Computed values

AuCo$_2$Si$_4$ (R$\bar{3}$m), point defect Cd$_{\mathrm{Au}}$, 1 out of 4 by HSE06 (remark: doubtful: it includes the strain energy of another functional's geometry) → energy of substitution 0.16 eV
Zn$_3$AsCl$_3$ (Pm) by HSE06 → calculated maximum bandgap in the neighbourhood of the Fermi energy 2.044 eV, calculated energy of the lowest unoccupied state relative to the highest occupied state 2.044 eV
Ni$_5$Mo (Cmmm), point defect Pt$_{\mathrm{Ni}}$ (site 3 of 3), 1 out of 30 by PBEsol → energy of substitution -0.35 eV
RuPdGaAl (F-43m), Zn substituting for Ga, 1 in 8 by r²SCAN → lattice constant a 6.022 angstrom, average of the 8 shortest interatomic distances from the doping site 2.626 angstrom, volume change per atom -0.239 %
AuCa$_2$O$_2$Br (R$\bar{3}$m), (11$\bar{2}$0) surface plane, slab thickness = 3.8 Å by r²SCAN+D4 → surface energy σ 0.76 J/m2
HgPdCs$_2$Cl$_6$ (I4/mmm), (100) surface plane, slab thickness = 3.7 Å by HSE03 → calculated band gap E$_g$ 2.85 eV
GaCuDy$_2$ (P4/mmm), (110) surface plane, slab thickness = 4.9 Å by PBEsol (remark: not the ground state) → net spin moment 2.37 μ_B/atom
AlBa (R$\bar{3}$m), point defect Si$_{\mathrm{Al}}$, 1 out of 14 by PBEsol → energy of substitution -0.72 eV